Calculated properties

We ran DFT (r2SCAN) on AgMnIn4S8 (R3m) and found that its worst-axis resistivity scaling figure of merit ρ0 × λ is 311 ×10⁻¹⁶ Ω m² and its spin polarization P of the electric current is 100 %.
Experimentally, Ca2Nb2O7 (phase not stated) has a band gap of 4.3 eV (powder). When Ca2Nb2O7 (P21) is calculated with GW (G0W0@r²SCAN), the calculated smallest direct gap is 5.10 eV, the Z_VBM is 0.75, the quasiparticle residue at the bottom of the conduction band is 0.79, the calculated fundamental gap including spin–orbit effects is 5.10 eV and the calculated smallest direct gap including spin–orbit coupling (SOC) is 5.10 eV.
We ran DFT (r2SCAN) on ordered Ga₀.₈₇₅Al₀.₁₂₅As (F-43m) and found that its Pugh's ductility index (B/G) is 1.54, its P-wave velocity VP is 5.17 km/s, its vt is 3.05 km/s, its average sound velocity is 3.38 km/s, its Debye temperature is 355 K and its minimal lattice thermal conductivity (k_min) is 0.78 W/m-K.
When MgAu₄In (Cmmm) is calculated with DFT (r2SCAN), the formation enthalpy is -0.33 eV/atom.